Calculated properties

amorphous InGaZnO4 of low density (5.53 g/cm³), O atom (neighbours Ga at 1.82 Å (which has 4 O), Zn at 2.04 Å (5 O), In at 2.20 Å (5 O), Zn at 2.23 Å (3 O); 2.74 Å from the defect) at interstitial H (charge -1; as H on metal; nearest metals Zn at 1.6 Å, Zn at 2.0 Å, Zn at 2.6 Å, Ga at 3.1 Å and Ga at 3.2 Å) by LAK on r2SCAN geometries (remark: such values missed their lab check; a learned potential made the glass; usually not the lowest form at this charge) -> C_Q (e²qQ/h) of ¹⁷O -4.06 MHz, electric-field-gradient (EFG) asymmetry η 0.75